Simulation summary

## AuAg2In (space group P4/mmm)
PET-OMAD-S (machine-learned potential) results
cell volume per atom: 17.8 Å^3/atom

## Y4AgAl3 (space group Pmmm)
TPSS results
cell volume per atom: 23.3 Å^3/atom

## PbTe3 (space group P4/mmm), on the lattice of SnTe3
SevenNet-0 (machine-learned potential) results
remark: without LO-TO splitting
ω_max(Γ): 93 cm^-1

## TaPt2SSe5 (space group P3m1), at 1 GPa
r2SCAN+D3(BJ) results
remark: without LO-TO splitting
ω_max(Γ): 329 cm^-1

## PtSnSeS2 (space group C2/m), -2.25% biaxial strain in the (010) plane, other dimensions held
r2SCAN+rVV10 results
average nearest-neighbor distance: 2.384 angstrom
smallest first-neighbour distance of sulfur: 2.339 angstrom
d_max from S to its first coordination shell: 2.429 angstrom

## Ag2CuSi (space group P4/mmm)
rev-vdW-DF2 results
near-Fermi-level density of states (DOS, window half-width ≈ 0.2 eV): 0.316 states/eV per atom
mean Fermi velocity ⟨v_F⟩: 9.365 10⁵ m/s

## CuTl3P2Te2 (space group P-4m2)
HSE06 results
remark: doubtful: the k-points may have missed a band edge, or a crossing of bands
calculated min. direct gap: 0.183 eV

## Co2PtNi (space group I4/mmm), -2% biaxial strain in the (100) plane
AM05+SOC results
near-Fermi-level density of states (DOS, window half-width ≈ 0.2 eV): 1.223 states/eV per atom
highest spin moment of any atom: 1.744 μ_B
largest orbital moment magnitude on any atom: 0.096 μ_B

## Gd3GaO6 (space group R3)
PBEsol+U results
total magnetic moment per atom: 2.10 μB per atom

## BeZn2S3 (space group Imm2)
GGA-PBEsol results
reciprocal of the direction-averaged inverse hole effective mass: 0.454 m_0
G_Hill: 42.45 GPa
Young's modulus (Voigt–Reuss–Hill average): 109.2 GPa
Voigt-Reuss-Hill Poisson ratio ν_VRH: 0.286
longitudinal wave speed c_L in a polycrystal: 6.131 km/s

## TiRh2 (space group P2/m)
HISS results
near-Fermi-level density of states (DOS, window half-width ≈ 0.4 eV): 0.426 states/eV per atom

## Hf3NbCN3 (space group Pmm2)
r²SCAN results
remark: doubtful: the k-mesh, or the interpolation on it, may be too coarse
near-Fermi-level density of states (DOS, window half-width ≈ 0.2 eV): 0.285 states/eV per atom

## InAl3P3Sb (space group P3m1)
rVV10 results
remark: without LO-TO splitting
ω_max(Γ): 430 cm^-1

## Cs2Al2P2S (space group C2/m)
GGA-PBEsol results
static dielectric constant: 10.9

## Ca3PbF8 (space group Pm-3m), +1.6% biaxial strain in the (001) plane, other dimensions held
r²SCAN results
remark: without LO-TO splitting
ω_max(Γ): 383 cm^-1

## LiBa2TiO6 (space group Fm-3m)
r²SCAN results
cell volume per atom: 13.5 Å^3/atom